DFT results

## α-cristobalite SiO2(101) surface with 4.9 single silanol groups per nm², band of the Si-O stretch of O bonded to Hf and Si (mixed with the Hf-O stretch of O bonded to Hf and Si; one mode per cell) at the reacting site after the step Hf-O-H* + AlMe3 → Hf-O-AlMe2* + CH4 (earlier: HfCl4 binds at O-H and loses Cl as HCl, then H2O replaces the grafted group's Cl with OH, releasing HCl (three times)), cell covering 1.6 square nanometres
r2SCAN+rVV10 results
remark: the product may have lower forms
average bond length for the stretching mode: 1.614 Å
interatomic force constant along the bond axis, from the Cartesian Hessian: 25.6 eV/Å²
portion of the band attributable to the stated motion: 65 %